First-principles data

ωB97M-V//ωB97X-D3(BJ) gives the gas-phase dissociative electron attachment e⁻ + SnH3(tBu) → SnH2(tBu) + H⁻ (remark: not checked against measurements) a 0 K thermochemical threshold energy of 2.44 eV.

PBE0-D3(BJ)//ωB97X-D3(BJ) predicts that the formation of [InCl2]⁻ together with rearranged [NSi2H6]⁺ by electron impact on InCl2(NSi2H6)(g) (remark: not checked against measurements) has a 0 K thermochemical threshold energy of 5.70 eV.

PBE0-D3(BJ)//ωB97X-D3(BJ) predicts that the gas-phase dissociative ionization e⁻ + SeMe(iPr) → SeMe⁺ + iPr + 2 e⁻ (remark: not checked against measurements) has a 0 K thermochemical threshold energy of 11.23 eV.

ωB97M-V//ωB97X-D3(BJ) gives the gas-phase dissociative ionization e⁻ + SiPhCl2 → SiCl2 + Ph⁺ + 2 e⁻ (remark: not checked against measurements) a 0 K thermochemical threshold energy of 10.41 eV.

ωB97M-V//ωB97X-D3(BJ) predicts that SiH2I⁻ formation by electron attachment to gas-phase SiH2ClI with loss of a neutral chlorine atom (remark: not checked against measurements) has a 0 K thermochemical threshold energy of 2.38 eV.

PBE0-D3(BJ)//ωB97X-D3(BJ) gives the ionizing electron–Ir(SiH3)(CO)4 collision in the gas phase that yields the Ir(CO)4 cation, a neutral SiH3 fragment and 2 free electrons (remark: not checked against measurements) a 0 K thermochemical threshold energy of 9.81 eV.

r2SCAN-D4//ωB97X-D3(BJ) gives the gas-phase dissociative ionization e⁻ + CH2NHMe → MeN=CH2⁺ + H + 2 e⁻ (parent molecule: methylaminomethyl radical) (remark: not checked against measurements) a 0 K thermochemical threshold energy of 10.38 eV.

PBE0-D3(BJ)//ωB97X-D3(BJ) gives the gas-phase dissociative electron attachment e⁻ + PBr3 → PBr2⁻ + Br (remark: not checked against measurements) a 0 K thermochemical threshold energy of 0.88 eV.